Formula & Space group & Functional & Remark & Result \\
\hline
MnMo2Al3 & Cmmm & MS1 & not the ground state & calculated band gap 0.0 eV \\
Mg$_4$IrAgSn$_2$ intermetallic & P$\bar{6}$m2, #187 & DFT-r2SCAN & - & volume 20 Å³/atom \\
LaEuPd$_6$Au$_4$ intermetallic & Immm, #71 & MACE-MPA-0 (machine-learned potential) & - & lowest optical phonon at the zone centre (negative if imaginary) -32.89 cm⁻¹ \\
Ca$_2$AuCuP$_2$ (calcium gold copper phosphide) & P$\bar{6}$m2, #187 & LAK & - & calculated band gap 0.0 eV \\